the study of a defect in HSE06 (with r2SCAN's lattice and size correction) run on BaSm5Al3Si9ON20 (P1), interstitial Au (remark: 4f levels left out) finished: E_C − E_D (HSE06) = 2.10 eV, E_A − E_VBM of the defect (HSE06) = 1.95 eV, deepest defect transition level measured from the nearer of the VBM and CBM (HSE06) = 1.95 eV
a hydrogen-like model (on r2SCAN+rVV10's band mass) run on Bi4As2S3 (P-3m1), H_i defect (remark: a hydrogen-like estimate) finished: E_C − E_D (HSE06) = 0.00 eV, deepest defect transition level measured from the nearer of the VBM and CBM (HSE06) = 0.00 eV
the study of a defect in HSE06 (with r2SCAN's lattice and size correction) run on X2-Lu2SiO5 (C2/c), Sn on Lu's site finished: E_C − E_D (HSE06) = 2.66 eV, E_A − E_VBM of the defect (HSE06) = 3.57 eV, deepest defect transition level measured from the nearer of the VBM and CBM (HSE06) = 2.66 eV
the study of a defect in HSE06 (with r2SCAN+rVV10's lattice and size correction) run on HgCd2S3 (Cc), Ag_Cd defect finished: E_C − E_D (HSE06) = 1.22 eV, E_A − E_VBM of the defect (HSE06) = 0.40 eV, deepest defect transition level measured from the nearer of the VBM and CBM (HSE06) = 0.40 eV
the study of a defect in HSE06 (with r2SCAN+rVV10's lattice and size correction) run on MoSeS (P-3m1), I_S defect finished: E_C − E_D (HSE06) = 0.45 eV, deepest defect transition level measured from the nearer of the VBM and CBM (HSE06) = 0.45 eV
a hydrogen-like model (on r2SCAN+rVV10's band mass) run on Cd3Te2Se (Cc), Br_Se defect (remark: a hydrogen-like estimate) finished: E_C − E_D (HSE06) = 0.01 eV, deepest defect transition level measured from the nearer of the VBM and CBM (HSE06) = 0.01 eV
the study of a defect in HSE06 (with r2SCAN's lattice and size correction) run on cotunnite HfO2, W_Hf defect finished: E_C − E_D (HSE06) = 1.95 eV, E_A − E_VBM of the defect (HSE06) = 4.42 eV, deepest defect transition level measured from the nearer of the VBM and CBM (HSE06) = 2.34 eV
the study of a defect in HSE06 (with r2SCAN+rVV10's lattice and size correction) run on MgZn2Te3 (Cc), Ti_Zn defect finished: E_C − E_D (HSE06) = 1.71 eV, deepest defect transition level measured from the nearer of the VBM and CBM (HSE06) = 0.87 eV
the study of a defect in HSE06 (with r2SCAN's lattice and size correction) run on ordered Na1.5Li0.5HfS3 (C2/m), Sc_Hf defect finished: E_C − E_D (HSE06) = 2.25 eV, E_A − E_VBM of the defect (HSE06) = 0.76 eV, deepest defect transition level measured from the nearer of the VBM and CBM (HSE06) = 0.76 eV
the study of a defect in HSE06 (with r2SCAN+rVV10's lattice and size correction) run on C6O3N6 (P63/m), Br on O's site finished: E_C − E_D (HSE06) = 1.61 eV, deepest defect transition level measured from the nearer of the VBM and CBM (HSE06) = 1.61 eV
a hydrogen-like model (on r2SCAN's band mass) run on SrIn2O4 (Pnma), Hf_Sr defect (remark: a hydrogen-like estimate) finished: E_C − E_D (HSE06) = 0.02 eV
the study of a defect in HSE06 (with r2SCAN's lattice and size correction) run on Y3BiS6 (P21/m), Mo_Bi defect finished: E_C − E_D (HSE06) = 1.66 eV, E_A − E_VBM of the defect (HSE06) = 2.01 eV, deepest defect transition level measured from the nearer of the VBM and CBM (HSE06) = 0.95 eV
a hydrogen-like model (on r2SCAN's band mass) run on antifluorite Mg2Si, Sb_Si defect (remark: a hydrogen-like estimate) finished: E_C − E_D (HSE06) = 0.01 eV, deepest defect transition level measured from the nearer of the VBM and CBM (HSE06) = 0.01 eV
the study of a defect in HSE06 (with r2SCAN's lattice and size correction) run on Lu6WO12 (R-3), Zr on Lu's site finished: E_C − E_D (HSE06) = 1.02 eV, deepest defect transition level measured from the nearer of the VBM and CBM (HSE06) = 1.02 eV
the study of a defect in HSE06 (with r2SCAN's lattice and size correction) run on ordered BeSnAs0.5P1.5 (C2), O_P defect finished: E_C − E_D (HSE06) = 1.24 eV, E_A − E_VBM of the defect (HSE06) = 0.24 eV, deepest defect transition level measured from the nearer of the VBM and CBM (HSE06) = 0.24 eV
a hydrogen-like model (on r2SCAN's band mass) run on Cd2OS (I-42d), Ga_Cd defect (remark: a hydrogen-like estimate) finished: E_C − E_D (HSE06) = 0.01 eV, deepest defect transition level measured from the nearer of the VBM and CBM (HSE06) = 0.01 eV
a hydrogen-like model (on r2SCAN+rVV10's band mass) run on Sr4Bi2O (I4mm), interstitial Ag (remark: a hydrogen-like estimate) finished: E_C − E_D (HSE06) = 0.01 eV, deepest defect transition level measured from the nearer of the VBM and CBM (HSE06) = 0.01 eV
the study of a defect in HSE06 (with r2SCAN+rVV10's lattice and size correction) run on SrIn2Te2Se2 (Cccm), W on In's site finished: E_C − E_D (HSE06) = 0.66 eV, E_A − E_VBM of the defect (HSE06) = 2.04 eV, deepest defect transition level measured from the nearer of the VBM and CBM (HSE06) = 0.66 eV
a hydrogen-like model (on r2SCAN+rVV10's band mass) run on ZnInGeAs3 (Cm), Ga_Zn defect (remark: a hydrogen-like estimate) finished: E_C − E_D (HSE06) = 0.00 eV, deepest defect transition level measured from the nearer of the VBM and CBM (HSE06) = 0.00 eV
the study of a defect in HSE06 (with r2SCAN's lattice and size correction) run on Ca11Al14O32 (C2), Ga on Ca's site finished: E_C − E_D (HSE06) = 1.50 eV, E_A − E_VBM of the defect (HSE06) = 3.44 eV, deepest defect transition level measured from the nearer of the VBM and CBM (HSE06) = 1.50 eV
the study of a defect in HSE06 (with r2SCAN+rVV10's lattice and size correction) run on Bi3SbTe6 (P21/m), Se_i defect finished: E_C − E_D (HSE06) = 0.67 eV, deepest defect transition level measured from the nearer of the VBM and CBM (HSE06) = 0.29 eV
the study of a defect in HSE06 (with r2SCAN+rVV10's lattice and size correction) run on ordered Mg0.5Cd0.25Zn0.25Se (I-42m), vanadium atom occupying a cadmium lattice site finished: E_C − E_D (HSE06) = 1.24 eV, deepest defect transition level measured from the nearer of the VBM and CBM (HSE06) = 1.24 eV
the study of a defect in HSE06 (with r2SCAN+rVV10's lattice and size correction) run on ordered InTe0.5Se0.5 (P-6m2), In_Se defect finished: E_C − E_D (HSE06) = 0.56 eV, E_A − E_VBM of the defect (HSE06) = 0.37 eV, deepest defect transition level measured from the nearer of the VBM and CBM (HSE06) = 0.32 eV
the study of a defect in HSE06 (with r2SCAN's lattice and size correction) run on luzonite Ga0.75Al0.25As, Ru_Al defect finished: E_C − E_D (HSE06) = 0.96 eV, E_A − E_VBM of the defect (HSE06) = 1.23 eV, deepest defect transition level measured from the nearer of the VBM and CBM (HSE06) = 0.70 eV
the study of a defect in HSE06 (with r2SCAN's lattice and size correction) run on Bi2W3O10(TeO3)2 (C2/c), Zr_Bi defect finished: E_C − E_D (HSE06) = 0.82 eV, deepest defect transition level measured from the nearer of the VBM and CBM (HSE06) = 0.82 eV
a hydrogen-like model (on r2SCAN's band mass) run on Cu2HgSnSe3S (Cm), H_i defect (remark: a hydrogen-like estimate) finished: E_C − E_D (HSE06) = 0.01 eV, deepest defect transition level measured from the nearer of the VBM and CBM (HSE06) = 0.01 eV
the study of a defect in HSE06 (with r2SCAN's lattice and size correction) run on scheelite-type ScVO4 (I41/a), interstitial N finished: E_C − E_D (HSE06) = 1.65 eV, E_A − E_VBM of the defect (HSE06) = 2.45 eV
the study of a defect in HSE06 (with r2SCAN's lattice and size correction) run on Ca2MoO5 (C2), S_i defect finished: E_C − E_D (HSE06) = 2.20 eV, E_A − E_VBM of the defect (HSE06) = 3.70 eV, deepest defect transition level measured from the nearer of the VBM and CBM (HSE06) = 2.20 eV
the study of a defect in HSE06 (with r2SCAN's lattice and size correction) run on Bi2MgO4 (C2/m), Sn_Mg defect finished: E_C − E_D (HSE06) = 0.13 eV, deepest defect transition level measured from the nearer of the VBM and CBM (HSE06) = 0.13 eV
a hydrogen-like model (on r2SCAN's band mass) run on chalcopyrite ZnGeSb2, Ga_Zn defect (remark: a hydrogen-like estimate) finished: E_C − E_D (HSE06) = 0.00 eV, deepest defect transition level measured from the nearer of the VBM and CBM (HSE06) = 0.00 eV
a hydrogen-like model (on r2SCAN's band mass) run on CdIn2GeN4 (I-42m), Te_N defect (remark: a hydrogen-like estimate) finished: E_C − E_D (HSE06) = 0.01 eV, deepest defect transition level measured from the nearer of the VBM and CBM (HSE06) = 0.01 eV
the study of a defect in HSE06 (with r2SCAN's lattice and size correction) run on Zn3Se2S (Cc), Cr on Zn's site finished: E_C − E_D (HSE06) = 2.09 eV, E_A − E_VBM of the defect (HSE06) = 2.25 eV, deepest defect transition level measured from the nearer of the VBM and CBM (HSE06) = 0.58 eV